Formula	Space group	Method	Mean atomic volume [Å3/atom]
BaZnPb2	I4/mmm	PBEsol	28.6